DFT results

Q: What does DFT (LDA) give for Ge1 S1 Se1 (Pc) (remark: doubtful: it includes the strain energy of another functional's geometry)?
A: The energy relative to the ordered I212121 structure is 1.032 meV atom⁻¹.